DFT results

## CrSnO4 in I-4m2, neutral Cr interstitial, 30-atom cell
DFT (PBEsol) results
largest shift of a host atom: 0.262 Å

## BiLa6Sb3Te2 in P-1, Y substitutional on La (next to 1 Bi, 3 Sb and 2 Te), 1 out of 18
r2SCAN meta-GGA results
density of states within about 0.4 eV of the Fermi level: 0.376 states/eV per atom